DFT results

| crystal | space group | system | functional | remark | isotropic ⁶⁹Ga hyperfine coupling a [MHz] | axial ⁶⁹Ga hyperfine coupling b (A∥ = a + 2b) [MHz] |
|---|---|---|---|---|---|---|
| wurtzite GaN | P63mc | Sc on Ga's site next to interstitial N, charge +1, spin 1, about Cs symmetry, nucleus: Ga with 4 N at 1.90 to 1.93 Å, 1.93 Å from the atom with the most spin | r²SCAN on HSE06 geometries | the isotropic part lacks core polarization; in a test radical the isotropic part was over 25% off the all-electron value | 45.0 | 13.7 |
| beta-Ga2O3 | - | N-S pair (N_O–S_O), charge 0, spin 1/2, on the O site with 3 Ga at a mean 1.91 Å and the O site with 3 Ga at a mean 1.87 Å, about C1 symmetry, nucleus: Ga with 1 N at 1.94 Å and 5 O at 1.95 to 2.14 Å, 1.94 Å from the atom with the most spin | DD-PBE0 on HSE06 geometries | this charge is never the stable one; the isotropic part lacks core polarization | -113 | 1.83 |
| zinc-blende GaAs | F-43m | Ir on Ga's site, charge +1, spin 1/2, about C3v symmetry, nucleus: Ga with 4 As at 2.44 to 2.48 Å, 4.08 Å from the atom with the most spin, mean of 3 alike | r²SCAN on HSE06 geometries | sensitive to the k-mesh; rough, as it's sensitive to the k-mesh; the isotropic part lacks core polarization; in a test radical the isotropic part was over 25% off the all-electron value | 146 | 9.44 |